First-principles data

fluorine-functionalized amorphous Al$_2$O$_3$ at a coverage of 7.2 F/nm², reaction Hf(NEtMe)4 → Hf(NEtMe)3* + NEtMe* (Hf(NEtMe)4 = tetrakis(ethylmethylamido)hafnium), 10 Pa gas pressure, 2.22 nm² cell
functional: transition-state theory on r2SCAN+rVV10
remark: this method missed its lab check on sticking probabilities; includes a rearrangement of the surface; one patch of a glass that a learned potential made; the slab has a lower form
base-10 logarithm of the per-site net rate in s⁻¹ at 150 °C, assuming no competing reactions: 2.2
base-10 logarithm of the per-site net rate in s⁻¹ at 250 °C, assuming no competing reactions: 3.8
base-10 logarithm of the per-site net rate in s⁻¹ at 350 °C, assuming no competing reactions: 4.0
base-10 logarithm of the per-site net rate in s⁻¹ at 450 °C, assuming no competing reactions: 4.0

molybdenum (110) surface with an ordered (2×1) oxygen adlayer in three-fold hollows at half-monolayer coverage, reaction [C6H6N]* + MoO2Cl2 → Cl* + [C6H6N]MoO2Cl at a full inhibitor layer of aniline (bound by aniline → C6H6N* + ½ H2; 3.9 per nm²), 10 Pa gas pressure, 1.82 nm² cell
functional: transition-state theory on r2SCAN+rVV10
remark: not checked against measurements; from a constrained structure, not a true saddle; with estimated vibrations
base-10 logarithm of the per-site net rate in s⁻¹ at 250 °C, assuming no competing reactions: -11.7
base-10 logarithm of the per-site net rate in s⁻¹ at 400 °C, assuming no competing reactions: -9.5
base-10 logarithm of the per-site net rate in s⁻¹ at 550 °C, assuming no competing reactions: -8.0

a-SiO$_2$ slab with 4.1 surface OH per nm², reaction Co(CO)3(NO) → Co(CO)2(NO)* + CO at a full inhibitor layer of (dimethylamino)trimethylsilane (bound by SiMe3(NMe2) + H* → SiC3H9* + C2H7N; 2.8 per nm²), 10 Pa gas pressure, 1.45 nm² cell
functional: transition-state theory on HSE06-D3(BJ)//r2SCAN+rVV10
remark: not checked against measurements; its electronic state is in doubt; one patch of a glass that a learned potential made; the slab has a lower form; with estimated vibrations
base-10 logarithm of the per-site net rate in s⁻¹ at 150 °C, assuming no competing reactions: -11.2
base-10 logarithm of the per-site net rate in s⁻¹ at 250 °C, assuming no competing reactions: -8.9
base-10 logarithm of the per-site net rate in s⁻¹ at 350 °C, assuming no competing reactions: -7.4

bare cobalt(0001), reaction HfCp2Cl2 → Hf(C5H5)2Cl* + Cl* (HfCp2Cl2 = dichlorobis(cyclopentadienyl)hafnium), 10 Pa gas pressure, 0.84 nm² cell
functional: transition-state theory on rev-vdW-DF2//r2SCAN+rVV10
remark: this method missed its lab check on sticking probabilities; a higher saddle may lie on the way; crowded by its periodic images; the adsorbed molecule has a nearly broken bond; the product can fall back, so it assumes a further step that takes 1 s
base-10 logarithm of the per-site net rate in s⁻¹ at 150 °C, assuming no competing reactions: 2.3
base-10 logarithm of the per-site net rate in s⁻¹ at 250 °C, assuming no competing reactions: 1.9
base-10 logarithm of the per-site net rate in s⁻¹ at 350 °C, assuming no competing reactions: 1.3
base-10 logarithm of the per-site net rate in s⁻¹ at 450 °C, assuming no competing reactions: -0.6

a-HfO$_2$ slab with 6.7 surface OH per nm², reaction O-H* + Hf(NMe2)4 → O-Hf(NMe2)3* + HNMe2 (Hf(NMe2)4 = tetrakis(dimethylamido)hafnium) at a full inhibitor layer of dichlorodimethylsilane (bound by SiMe2Cl2 + H* → SiC2H6Cl* + HCl; 3.3 per nm²), 10 Pa gas pressure, 1.19 nm² cell
functional: transition-state theory on r2SCAN+rVV10
remark: not checked against measurements; a surface atom is drawn up, over an unknown barrier; one patch of a glass that a learned potential made; with estimated vibrations
base-10 logarithm of the per-site net rate in s⁻¹ at 150 °C, assuming no competing reactions: -27.6
base-10 logarithm of the per-site net rate in s⁻¹ at 250 °C, assuming no competing reactions: -23.4
base-10 logarithm of the per-site net rate in s⁻¹ at 350 °C, assuming no competing reactions: -20.4

bare TiN(100) slab, reaction [C2H3O2]* + Ru(cymene)(chd) → [C2H3O2]Ru(cymene)* + chd (Ru(cymene)(chd) = (1,3-cyclohexadiene)(p-cymene)ruthenium) at a full inhibitor layer of acetic acid (bound by AcOH → C2H3O2* + ½ H2; 5.6 per nm²), 10 Pa gas pressure, 1.78 nm² cell
functional: transition-state theory on optB88-vdW//r2SCAN+rVV10
remark: not checked against measurements; from a constrained structure, not a true saddle; its electronic state is in doubt; the final products' energy is unknown; with estimated vibrations
base-10 logarithm of the per-site net rate in s⁻¹ at 150 °C, assuming no competing reactions: -52.7
base-10 logarithm of the per-site net rate in s⁻¹ at 250 °C, assuming no competing reactions: -43.1
base-10 logarithm of the per-site net rate in s⁻¹ at 350 °C, assuming no competing reactions: -36.6

(2×1)-reconstructed Si$_{0.5}$Ge$_{0.5}$(100) with each dimer atom capped by one H, reaction Ge-H* + Ru(tmm)(CO)3 → Ge-Ru(CO)3(tmm·H)* (Ru(tmm)(CO)3 = tricarbonyl(trimethylenemethane)ruthenium), 10 Pa gas pressure, 1.22 nm² cell
functional: transition-state theory on optB88-vdW//r2SCAN+rVV10
remark: r2SCAN+rVV10 missed its lab check on sticking probabilities; a higher saddle may lie on the way; an unconfirmed saddle; from a constrained structure, not a true saddle; one random arrangement of the alloy
base-10 logarithm of the per-site net rate in s⁻¹ at 150 °C, assuming no competing reactions: -10.1
base-10 logarithm of the per-site net rate in s⁻¹ at 250 °C, assuming no competing reactions: -8.1
base-10 logarithm of the per-site net rate in s⁻¹ at 350 °C, assuming no competing reactions: -6.7
base-10 logarithm of the per-site net rate in s⁻¹ at 450 °C, assuming no competing reactions: -6.7

bare W(110), reaction [C2H3O2]* + Hf(MeCp)2Me2 → Me* + [C2H3O2]Hf(MeCp)2Me* (Hf(MeCp)2Me2 = dimethylbis(methylcyclopentadienyl)hafnium) at a full inhibitor layer of acetic acid (bound by AcOH → C2H3O2* + ½ H2; 7.4 per nm²), less one molecule per cell,, 1.48 nm² cell, gas at 10 Pa
functional: transition-state theory on r2SCAN+rVV10
remark: not checked against measurements; from a constrained structure, not a true saddle; its electronic state is in doubt; the final products' energy is unknown; with estimated vibrations
base-10 logarithm of the per-site net rate in s⁻¹ at 150 °C, assuming no competing reactions: -44.8
base-10 logarithm of the per-site net rate in s⁻¹ at 250 °C, assuming no competing reactions: -36.8
base-10 logarithm of the per-site net rate in s⁻¹ at 350 °C, assuming no competing reactions: -31.4

bare copper(111), reaction Ru(tmm)(CO)3 → Ru(tmm)(CO)2* + CO* (Ru(tmm)(CO)3 = tricarbonyl(trimethylenemethane)ruthenium) at a full inhibitor layer of butanoic acid (bound by nPrCOOH → C4H7O2* + ½ H2; 6.1 per nm²), less one molecule per cell,, 10 Pa gas pressure, 1.48 nm² cell
functional: transition-state theory on r2SCAN+rVV10
remark: not checked against measurements; an unconfirmed saddle; the inhibitors move aside, over an unknown barrier; the product can fall back, so it assumes a further step that takes 1 s; with estimated vibrations
base-10 logarithm of the per-site net rate in s⁻¹ at 150 °C, assuming no competing reactions: -28.2
base-10 logarithm of the per-site net rate in s⁻¹ at 250 °C, assuming no competing reactions: -25.3
base-10 logarithm of the per-site net rate in s⁻¹ at 350 °C, assuming no competing reactions: -23.3

amorphous Si$_2$N$_2$O (1.7 NH$_2$/nm², 3.4 OH/nm², 3.4 NH/nm²), reaction N-H* + RuCp2 → N-Ru(C5H5)* + CpH (RuCp2 = bis(cyclopentadienyl)ruthenium), 10 Pa gas pressure, 1.18 nm² cell
functional: transition-state theory on rev-vdW-DF2//r2SCAN+rVV10
remark: this method missed its lab check on sticking probabilities; its edge-sharing tetrahedra may be unusually reactive; one patch of a glass that a learned potential made; the product can fall back, so it assumes a further step that takes 1 s; the slab has a lower form; with estimated vibrations
base-10 logarithm of the per-site net rate in s⁻¹ at 150 °C, assuming no competing reactions: -25.2
base-10 logarithm of the per-site net rate in s⁻¹ at 250 °C, assuming no competing reactions: -19.5
base-10 logarithm of the per-site net rate in s⁻¹ at 350 °C, assuming no competing reactions: -15.6
base-10 logarithm of the per-site net rate in s⁻¹ at 450 °C, assuming no competing reactions: -12.7

model Ru native oxide: disordered RuO$_2$ overlayer on Ru(0001), 3.8 OH per nm², reaction RuCpEt(CO)2 → RuC7H5O2* + C2H5* (RuCpEt(CO)2 = dicarbonyl(cyclopentadienyl)(ethyl)ruthenium), 10 Pa gas pressure, 1.57 nm² cell
functional: transition-state theory on r2SCAN+rVV10
remark: this method missed its lab check on sticking probabilities; one patch of a glass that a learned potential made
base-10 logarithm of the per-site net rate in s⁻¹ at 150 °C, assuming no competing reactions: -4.0
base-10 logarithm of the per-site net rate in s⁻¹ at 250 °C, assuming no competing reactions: -3.2
base-10 logarithm of the per-site net rate in s⁻¹ at 350 °C, assuming no competing reactions: -2.6
base-10 logarithm of the per-site net rate in s⁻¹ at 450 °C, assuming no competing reactions: -2.5

(0001) face of beta-Si$_3$N$_4$ carrying 6.0 silicon-hydrogen bonds and 6.0 NH groups per square nanometre, reaction N-H* + Ru(EtCp)2 → N-Ru(EtCp)* + EtCpH (Ru(EtCp)2 = bis(ethylcyclopentadienyl)ruthenium), 10 Pa gas pressure, 1.50 nm² cell
functional: transition-state theory on r2SCAN+rVV10
remark: this method missed its lab check on sticking probabilities; other bonds change too; with estimated vibrations
base-10 logarithm of the per-site net rate in s⁻¹ at 150 °C, assuming no competing reactions: -29.0
base-10 logarithm of the per-site net rate in s⁻¹ at 250 °C, assuming no competing reactions: -23.6
base-10 logarithm of the per-site net rate in s⁻¹ at 350 °C, assuming no competing reactions: -20.0
base-10 logarithm of the per-site net rate in s⁻¹ at 450 °C, assuming no competing reactions: -17.3